PBEsol gives a film, in (100) orientation, of Ca₃Hg₂ (about 8 Å thick) a calculated band gap of 0.00 eV. r2SCAN gives an orthorhombic LaScAl₂O₆(100) slab [Imm2] (8.0 Å film) a calculated band gap of 3.66 eV. HSE06@PBE gives a trigonal Cd₂SeTe(11-20) slab [P3m1] (11.1 Å film) a calculated band gap of 1.97 eV. HSEsol predicts that a beta-beryllium oxide(001) slab (8.1 Å film) has a calculated band gap of 7.01 eV. As measured, bulk BeO (wurtzite, P63mc) has a band gap of 10.5 eV (approximate value).